{"formula": "LaAgOS", "sg": "P4/nmm", "case": "N on O's site", "xc": "DD-RSH-CAM", "remark": "The perfect crystal gains by a distortion that a defect or a carrier set off in another calculation, so it is probably unstable at 0 K, and these numbers are for the undistorted form", "charge-state transition level (0/-1) referenced to the VBM [eV]": 0.90, "charge-state transition level (0/-1) under the CBM [eV]": 1.91}
{"formula": "hexagonal SrAs2O6(10-12) surface", "sg": "P63/mcm", "case": "outermost layer 2 O, subsurface As, from the bulk band edges", "xc": "HSE", "electron affinity (EA) [eV]": 3.18}